Relaxed structures from a DFT study of N on C's site at the Si core of the 30° Shockley partial in SiC (F-43m)

They can include metastable forms and reference structures, such as a clean host or a free molecule. Learned potentials proposed many of the starting structures, and made any amorphous part.

The defect in the dipole's cell (C287NSi288, charge +1), relaxed in r2SCAN:
576
Lattice="16.4965 -15.1155 0.7512 15.6266 15.1155 -0.6638 0 0 12.3218" pbc="T T T"
C 9.607 7.232 -0.273
Si 20.339 5.348 -0.167
C 20.322 7.224 -0.172
Si 11.405 7.853 -0.189
Si 22.092 7.861 -0.228
C 11.423 9.749 -0.169
C 16.854 2.197 -0.054
Si 13.271 2.825 -0.091
Si 18.613 2.834 -0.08
C 13.223 4.711 -0.142
C 18.573 4.714 -0.124
Si 15.003 5.338 -0.122
C 14.987 7.224 -0.133
Si 16.767 7.85 -0.129
C 16.772 9.736 -0.104
Si 13.221 10.369 -0.108
Si 18.549 10.361 -0.123
C 18.569 12.246 -0.071
Si 11.667 0.301 0.041
Si 16.935 0.313 0.032
C 13.268 12.261 -0.038
Si 15.069 12.898 -0.019
C 9.975 -0.363 0.115
Si 9.988 -2.252 0.229
Si 20.631 -2.192 0.174
C 22.519 -5.328 0.318
C 24.313 -2.735 0.34
Si 8.253 -4.815 0.366
Si 24.311 -4.684 0.39
C 8.274 -2.995 0.36
C 6.463 -5.392 0.453
Si 4.706 -2.234 0.547
Si 26.155 -2.177 0.653
C 4.735 -0.338 0.658
Si 3.048 0.318 0.744
C 31.682 -0.322 0.844
Si 29.93 0.319 0.895
C 3.236 2.211 0.914
C 26.276 -0.287 0.952
Si 5.058 2.82 0.974
Si 26.525 2.89 1.133
C 5.098 4.715 1.058
C 26.54 4.759 1.168
Si 6.904 5.318 1.19
Si 8.708 7.871 1.24
C 7.368 -0.502 1.259
C 8.785 2.146 1.317
C 24.739 2.329 1.253
C 10.524 4.703 1.328
Si 22.995 5.39 1.286
C 22.984 7.254 1.295
Si 10.565 2.81 1.384
Si 21.263 2.851 1.4
C 15.903 4.711 1.427
C 21.237 4.726 1.365
Si 12.313 5.334 1.381
Si 17.676 5.341 1.416
C 12.304 7.226 1.364
C 17.658 7.223 1.407
Si 14.093 7.851 1.405
Si 19.432 7.85 1.379
C 14.106 9.742 1.432
C 19.431 9.73 1.399
Si 15.893 10.369 1.447
N 23.085 -0.292 1.495
C 14.181 2.195 1.473
C 19.515 2.205 1.465
Si 15.949 2.827 1.474
C 15.933 12.259 1.509
Si 17.721 12.894 1.496
C 12.525 -0.325 1.619
C 17.849 -0.317 1.585
Si 9.001 0.269 1.571
Si 14.279 0.31 1.583
Si 19.595 0.326 1.554
Si 24.727 0.528 1.609
C 14.401 -12.902 1.692
Si 16.187 -12.271 1.672
C 16.231 -10.381 1.731
Si 18.019 -9.754 1.743
Si 16.22 -4.72 1.739
C 16.175 -2.833 1.689
Si 12.609 -2.209 1.706
Si 17.941 -2.203 1.685
Si 12.69 -9.738 1.779
C 12.689 -7.858 1.797
C 18.034 -7.861 1.765
Si 14.465 -7.232 1.765
Si 19.821 -7.237 1.801
C 14.447 -5.347 1.753
C 19.816 -5.338 1.782
Si 10.888 -4.734 1.816
Si 21.602 -4.712 1.83
C 10.855 -2.853 1.781
C 21.568 -2.798 1.765
Si 7.359 -2.303 1.841
Si 23.339 -2.184 1.796
C 23.415 -7.883 1.919
Si 9.136 -7.246 1.896
C 9.125 -5.38 1.909
C 25.219 -5.326 1.963
Si 5.576 -4.763 2.008
C 5.59 -2.893 2.037
Si 27.029 -4.728 2.111
Si 5.797 0.274 2.114
C 27.064 -2.831 2.187
Si 28.887 -2.218 2.261
C 2.189 -0.326 2.277
Si 0.443 0.316 2.326
C 29.025 -0.322 2.411
Si 27.301 0.329 2.507
C 5.989 2.154 2.505
C 27.376 2.226 2.645
Si 25.663 5.386 2.732
Si 7.816 2.744 2.781
Si 23.891 2.952 2.826
C 7.813 4.665 2.766
C 23.877 4.797 2.814
Si 9.606 5.32 2.841
C 9.607 7.231 2.807
C 22.169 2.21 2.928
C 13.219 4.707 2.939
Si 20.341 5.35 2.913
C 14.987 7.224 2.948
C 20.325 7.228 2.908
Si 11.404 7.854 2.891
Si 22.095 7.868 2.852
C 11.42 9.752 2.912
C 11.482 2.184 2.967
C 16.856 2.198 3.025
Si 13.265 2.82 2.992
Si 18.614 2.834 3.001
C 18.574 4.715 2.956
Si 15.001 5.336 2.959
Si 16.769 7.852 2.952
C 16.778 9.74 2.976
Si 13.218 10.371 2.974
Si 18.559 10.367 2.957
C 13.259 12.264 3.046
C 18.6 12.258 3.007
C 15.193 -0.32 3.128
C 20.5 -0.311 3.11
Si 11.584 0.302 3.134
Si 16.943 0.313 3.11
Si 22.216 0.343 3.067
Si 15.059 12.897 3.064
C 17.059 -12.904 3.201
Si 18.856 -12.275 3.213
C 13.512 -2.84 3.245
C 18.857 -2.83 3.249
Si 15.271 -2.206 3.217
C 9.791 -0.343 3.216
Si 13.532 -12.263 3.252
C 13.566 -10.376 3.303
C 18.905 -10.383 3.284
Si 20.701 -9.764 3.339
Si 15.347 -9.748 3.281
C 15.355 -7.86 3.302
Si 11.803 -7.235 3.35
Si 17.136 -7.234 3.302
C 11.786 -5.358 3.341
C 17.122 -5.345 3.288
Si 13.552 -4.723 3.294
Si 18.901 -4.72 3.306
Si 9.944 -2.219 3.314
Si 20.626 -2.197 3.272
C 10.032 -7.867 3.409
C 20.721 -7.863 3.355
Si 22.516 -7.242 3.431
C 22.522 -5.326 3.398
C 24.325 -2.732 3.405
C 6.456 -5.375 3.534
Si 8.218 -4.735 3.453
Si 24.317 -4.682 3.464
C 8.18 -2.818 3.452
Si 4.768 -2.243 3.623
Si 26.187 -2.181 3.73
C 4.947 -0.349 3.714
Si 3.147 0.303 3.806
C 31.652 -0.322 3.929
C 26.413 -0.312 4.044
Si 29.907 0.32 3.987
Si 24.769 0.522 3.965
C 3.26 2.198 3.988
Si 5.073 2.809 4.048
C 5.104 4.709 4.131
Si 26.539 2.904 4.223
C 24.779 2.336 4.338
C 26.55 4.769 4.251
Si 6.905 5.317 4.266
Si 8.707 7.873 4.319
C 8.751 2.127 4.417
C 10.517 4.694 4.411
C 21.237 4.723 4.441
Si 22.994 5.392 4.374
C 12.302 7.223 4.444
C 22.983 7.255 4.374
C 19.513 2.203 4.544
Si 10.551 2.796 4.472
Si 21.265 2.844 4.487
C 15.904 4.71 4.507
Si 12.31 5.329 4.462
Si 17.676 5.34 4.497
C 17.658 7.222 4.488
Si 14.092 7.85 4.485
Si 19.432 7.849 4.46
C 14.106 9.741 4.51
C 19.429 9.727 4.483
Si 15.894 10.369 4.526
C 23.187 -0.28 4.586
Si 14.283 0.309 4.645
Si 19.589 0.322 4.644
C 14.183 2.195 4.551
Si 15.951 2.826 4.553
C 15.935 12.259 4.583
Si 17.723 12.895 4.568
C 12.533 -0.328 4.667
C 17.842 -0.319 4.666
C 14.393 -12.901 4.773
Si 16.181 -12.27 4.753
C 16.228 -10.38 4.812
Si 18.016 -9.752 4.823
C 18.031 -7.861 4.846
Si 14.466 -7.23 4.848
C 14.446 -5.346 4.836
Si 16.219 -4.72 4.821
C 10.856 -2.858 4.836
C 16.173 -2.834 4.771
C 21.572 -2.811 4.845
Si 12.609 -2.212 4.774
Si 17.938 -2.204 4.768
Si 8.928 0.261 4.823
Si 12.695 -9.733 4.861
C 12.692 -7.855 4.88
Si 19.82 -7.237 4.882
C 19.814 -5.342 4.862
Si 10.889 -4.737 4.883
Si 21.601 -4.709 4.913
Si 23.357 -2.148 4.881
C 23.415 -7.884 4.997
Si 9.136 -7.249 4.958
C 9.126 -5.384 4.954
C 25.217 -5.324 5.042
Si 5.573 -4.769 5.101
C 5.577 -2.902 5.15
Si 7.337 -2.297 5.103
Si 27.025 -4.726 5.196
C 27.059 -2.831 5.28
C 2.201 -0.324 5.321
Si 28.88 -2.209 5.35
Si 0.45 0.315 5.383
Si 5.72 0.291 5.367
C 29.003 -0.314 5.517
Si 27.252 0.341 5.606
C 5.956 2.178 5.604
C 7.34 -0.49 5.682
C 27.376 2.231 5.732
C 7.807 4.673 5.848
Si 25.658 5.39 5.812
Si 7.797 2.759 5.872
Si 23.896 2.908 5.895
C 23.882 4.776 5.889
Si 9.604 5.323 5.922
C 9.607 7.233 5.887
Si 22.092 7.86 5.932
C 11.5 2.186 6.045
C 22.161 2.222 6.016
C 13.223 4.711 6.019
C 18.574 4.712 6.036
Si 15.003 5.338 6.039
Si 20.341 5.345 5.993
C 14.987 7.224 6.029
C 20.323 7.222 5.987
Si 11.404 7.854 5.971
Si 16.767 7.85 6.033
C 11.422 9.75 5.992
Si 18.549 10.361 6.038
Si 22.248 0.344 6.111
C 16.855 2.196 6.106
Si 13.272 2.825 6.07
Si 18.616 2.831 6.082
C 16.771 9.736 6.057
Si 13.22 10.37 6.053
C 18.569 12.246 6.09
C 13.267 12.262 6.123
Si 15.069 12.898 6.142
C 15.178 -0.32 6.211
C 20.501 -0.306 6.184
Si 11.668 0.3 6.202
Si 16.936 0.312 6.192
C 17.062 -12.904 6.275
Si 13.529 -12.264 6.337
Si 18.86 -12.276 6.287
C 13.502 -2.836 6.327
C 18.857 -2.831 6.328
Si 15.264 -2.205 6.298
Si 20.628 -2.191 6.343
C 9.975 -0.363 6.277
C 13.567 -10.376 6.385
C 18.906 -10.385 6.358
Si 20.703 -9.769 6.415
Si 15.347 -9.749 6.362
C 15.355 -7.861 6.383
C 20.721 -7.869 6.434
Si 11.799 -7.23 6.431
Si 17.136 -7.235 6.383
C 11.777 -5.351 6.422
C 17.122 -5.347 6.368
Si 13.547 -4.72 6.375
Si 18.901 -4.72 6.385
Si 9.988 -2.252 6.39
C 10.024 -7.853 6.49
Si 22.515 -7.244 6.511
C 22.519 -5.333 6.479
Si 8.253 -4.815 6.527
Si 24.313 -4.683 6.548
C 8.274 -2.995 6.521
C 24.32 -2.758 6.492
C 6.464 -5.393 6.613
Si 4.706 -2.234 6.709
Si 26.151 -2.173 6.813
C 4.735 -0.338 6.819
Si 3.048 0.318 6.905
C 31.682 -0.321 7.004
C 26.301 -0.284 7.115
Si 29.93 0.318 7.057
C 3.236 2.21 7.075
Si 5.058 2.82 7.136
C 5.097 4.714 7.219
Si 26.525 2.897 7.298
C 26.545 4.766 7.33
C 7.368 -0.502 7.42
C 24.752 2.347 7.418
Si 6.903 5.318 7.351
Si 22.996 5.39 7.447
Si 8.707 7.872 7.401
C 8.785 2.146 7.478
Si 10.565 2.81 7.545
C 10.524 4.704 7.489
C 21.238 4.727 7.525
Si 12.313 5.335 7.542
C 12.303 7.227 7.525
C 22.984 7.255 7.455
Si 19.433 7.849 7.539
C 14.182 2.195 7.634
C 19.517 2.204 7.627
Si 15.951 2.826 7.635
Si 21.27 2.847 7.563
C 15.904 4.71 7.588
Si 17.677 5.34 7.577
C 17.659 7.222 7.568
Si 14.092 7.852 7.566
C 14.105 9.742 7.593
C 19.431 9.729 7.56
Si 15.893 10.369 7.608
C 17.847 -0.319 7.746
C 23.089 -0.31 7.655
Si 9.001 0.269 7.732
Si 14.281 0.31 7.744
Si 19.598 0.321 7.714
C 15.933 12.259 7.67
Si 17.721 12.894 7.658
Si 16.186 -12.272 7.832
C 16.173 -2.834 7.85
Si 17.94 -2.204 7.845
C 12.527 -0.325 7.781
Si 24.729 0.53 7.755
C 14.401 -12.902 7.853
C 16.231 -10.382 7.892
Si 18.018 -9.756 7.904
Si 12.692 -9.735 7.94
C 18.031 -7.864 7.926
Si 14.465 -7.231 7.926
C 14.446 -5.347 7.914
C 19.81 -5.347 7.942
Si 16.219 -4.72 7.9
C 10.856 -2.853 7.942
C 21.556 -2.823 7.925
Si 12.61 -2.209 7.867
Si 23.332 -2.161 7.945
C 12.691 -7.856 7.958
Si 19.818 -7.24 7.961
Si 10.888 -4.734 7.977
Si 21.595 -4.715 7.99
Si 7.359 -2.304 8.002
C 23.415 -7.885 8.08
Si 9.136 -7.246 8.057
C 9.125 -5.379 8.07
C 25.218 -5.328 8.124
Si 5.576 -4.764 8.169
C 5.59 -2.893 8.198
Si 27.026 -4.727 8.272
C 27.064 -2.832 8.348
Si 5.797 0.274 8.275
Si 28.885 -2.216 8.423
C 2.188 -0.326 8.438
Si 0.442 0.315 8.488
C 29.03 -0.322 8.575
Si 27.301 0.326 8.663
C 5.988 2.154 8.666
C 27.378 2.226 8.807
Si 7.816 2.744 8.941
C 7.812 4.665 8.927
Si 25.663 5.389 8.892
Si 23.892 2.953 8.985
C 23.878 4.801 8.976
Si 9.605 5.321 9.002
C 9.606 7.232 8.969
Si 22.095 7.868 9.012
C 11.483 2.185 9.128
C 22.166 2.225 9.104
C 13.219 4.707 9.099
C 18.576 4.715 9.117
Si 15.002 5.336 9.12
Si 20.343 5.35 9.073
C 14.987 7.224 9.109
C 20.325 7.228 9.069
Si 11.403 7.855 9.052
Si 16.769 7.852 9.113
C 16.778 9.74 9.137
C 11.419 9.753 9.074
Si 13.217 10.371 9.135
Si 18.559 10.366 9.118
Si 22.224 0.338 9.204
C 16.858 2.197 9.187
Si 13.265 2.82 9.152
Si 18.617 2.833 9.161
C 13.258 12.264 9.207
C 18.6 12.258 9.168
Si 15.058 12.897 9.225
C 15.195 -0.32 9.291
C 20.492 -0.31 9.285
Si 11.585 0.303 9.295
Si 16.947 0.313 9.273
C 17.058 -12.904 9.362
Si 13.531 -12.264 9.413
Si 18.856 -12.276 9.374
C 18.905 -10.384 9.445
Si 15.348 -9.749 9.442
C 17.12 -5.346 9.449
C 13.512 -2.84 9.407
C 18.855 -2.832 9.41
Si 15.272 -2.206 9.378
Si 20.626 -2.197 9.423
C 9.791 -0.343 9.377
C 13.567 -10.375 9.464
Si 20.701 -9.764 9.5
C 15.355 -7.861 9.463
C 20.721 -7.865 9.516
Si 11.803 -7.233 9.51
Si 17.135 -7.235 9.463
C 11.787 -5.357 9.502
Si 13.553 -4.722 9.455
Si 18.9 -4.721 9.465
Si 9.944 -2.219 9.475
C 10.033 -7.865 9.571
Si 22.515 -7.241 9.592
C 22.521 -5.329 9.558
Si 8.218 -4.735 9.614
Si 24.316 -4.679 9.626
C 8.18 -2.818 9.613
C 24.329 -2.746 9.571
C 6.456 -5.375 9.695
Si 4.768 -2.243 9.784
Si 26.181 -2.185 9.889
C 4.947 -0.349 9.875
Si 3.147 0.303 9.968
C 31.653 -0.323 10.092
Si 29.907 0.319 10.148
Si 24.781 0.532 10.119
C 3.26 2.198 10.149
C 26.42 -0.317 10.205
Si 5.073 2.809 10.209
C 5.104 4.71 10.292
Si 26.54 2.906 10.381
C 26.551 4.771 10.411
Si 6.905 5.317 10.427
C 24.782 2.344 10.502
Si 22.994 5.393 10.533
C 22.983 7.256 10.536
Si 8.706 7.874 10.482
C 8.751 2.127 10.577
Si 10.551 2.796 10.632
Si 21.265 2.85 10.641
C 10.517 4.694 10.572
C 21.236 4.727 10.608
Si 12.31 5.329 10.623
C 12.302 7.223 10.605
C 17.658 7.222 10.648
Si 14.092 7.849 10.645
Si 19.432 7.849 10.621
C 19.429 9.727 10.644
C 14.183 2.195 10.711
C 19.515 2.205 10.709
Si 15.951 2.826 10.713
C 15.904 4.71 10.667
Si 17.676 5.34 10.657
C 14.106 9.74 10.671
Si 15.894 10.368 10.686
C 15.935 12.259 10.744
Si 17.723 12.895 10.729
C 12.533 -0.327 10.828
C 17.846 -0.318 10.835
C 23.209 -0.272 10.788
Si 14.283 0.31 10.806
Si 19.593 0.324 10.802
C 14.393 -12.902 10.935
Si 16.181 -12.27 10.914
C 16.174 -2.833 10.933
Si 12.61 -2.212 10.935
Si 17.94 -2.203 10.927
C 16.228 -10.38 10.973
Si 18.016 -9.752 10.984
Si 12.696 -9.732 11.021
C 12.693 -7.854 11.041
C 18.032 -7.86 11.007
Si 14.466 -7.23 11.008
Si 19.82 -7.237 11.042
C 14.447 -5.346 10.997
C 19.815 -5.341 11.023
Si 10.889 -4.737 11.044
Si 16.22 -4.719 10.982
C 10.857 -2.858 10.997
C 21.573 -2.809 11.004
Si 23.359 -2.146 11.029
Si 8.928 0.262 10.984
Si 9.137 -7.248 11.118
C 9.126 -5.383 11.116
Si 21.602 -4.708 11.068
C 23.415 -7.884 11.159
C 25.216 -5.321 11.207
Si 5.573 -4.769 11.262
C 5.577 -2.902 11.311
Si 7.336 -2.296 11.263
Si 27.025 -4.727 11.358
C 27.057 -2.832 11.443
Si 28.879 -2.21 11.512
C 2.201 -0.324 11.482
Si 0.45 0.315 11.544
Si 5.72 0.29 11.528
C 29 -0.315 11.682
C 7.34 -0.49 11.843
Si 27.248 0.338 11.76
C 5.956 2.178 11.765
C 27.376 2.228 11.893
Si 7.797 2.759 12.032
Si 23.899 2.912 12.048
C 7.807 4.674 12.009
Si 25.658 5.39 11.971
C 23.881 4.777 12.052
Si 9.604 5.322 12.083
Si 22.247 0.362 12.249
C 11.499 2.186 12.206
C 22.165 2.222 12.185
C 17.062 -12.904 12.436
Si 18.861 -12.276 12.448
C 15.177 -0.319 12.373
C 20.525 -0.305 12.362
Si 13.53 -12.265 12.497
C 13.567 -10.377 12.546
C 18.907 -10.384 12.519
Si 15.347 -9.749 12.523
C 15.356 -7.861 12.544
Si 17.137 -7.234 12.543
C 17.124 -5.345 12.53
Si 13.547 -4.72 12.536
Si 18.903 -4.718 12.544
C 13.502 -2.836 12.488
C 18.861 -2.828 12.49
Si 15.265 -2.204 12.459
Si 20.704 -9.768 12.576
C 20.722 -7.866 12.595
Si 11.799 -7.23 12.591
C 11.777 -5.351 12.584
C 10.023 -7.854 12.651
Si 22.515 -7.244 12.672
